Calculated properties

baddeleyite-type HfO₂, C–Si complex (C_O–Si_Hf), O site surrounded by 4 Hf atoms averaging 2.20 Å away, m_tot(q = +1) = 1 μB, m_tot(q = 0) = 0 μB / DD-r²SCAN + one-dimensional multiphonon theory with HSE06 coupling (remark: it has rearranged away from the named sites; one charge is never the lowest (negative U); other routes probably dominate; such values missed their lab check badly, and real capture can be far faster) / electron capture cross section by direct multiphonon emission at 300 K for the defect in charge state +1: 2.7e-19 cm²